Simulation summary

r²SCAN predicts that ordered Rb$_{0.5}$Li$_{0.5}$MgF$_{3}$ (P4/mmm, No. 123) has a net spin moment of 0.00 μB/atom.

r²SCAN predicts that Cl2 K4 O1 (I4/mmm, No. 139) has a net spin moment of 0.00 μB/atom.

r²SCAN predicts that RbOCN (Pnma) has a net spin moment of 0.00 μB/atom.

r2SCAN+rVV10 predicts that Cs4 Se14 Zr3 (C2/c, No. 15) has a net spin moment of 0.00 μB/atom.

r2SCAN+rVV10 predicts that ThCr2Si2-type BaRu$_{2}$As$_{2}$ (I4/mmm, No. 139) has a net spin moment of 0.00 μB/atom.

GGA-PBE gives C15 ZrFe2 (Fd-3m) a net spin moment of 1.02 μB/atom. When ZrFe2 (Fd-3m) is measured, the saturation moment per atom is 1.04 μB (cubic Laves, polycrystal, 4.2 K, saturation magnetization).

r²SCAN predicts that Ca5 Ga3 (I4/mcm, No. 140) has a net spin moment of 0.00 μB/atom.

HSE gives Ba3 O1 Si1 (P6$_{3}$/m, No. 176) a net spin moment of 0.00 μB/atom.

r2SCAN+rVV10 predicts that Cl1 O1 Y1 (R$\bar{3}$m, No. 166) has a net spin moment of 0.00 μB/atom.

r²SCAN predicts that In2 O9 Te3 (Pnma, No. 62) has a net spin moment of 0.00 μB/atom.

GGA-PBEsol predicts that LiHfRh2 (Fm-3m) has a net spin moment of 0.00 μB/atom.

r2SCAN+rVV10 gives O1 Si1 Yb3 (Pnma, No. 62) a net spin moment of 0.00 μB/atom.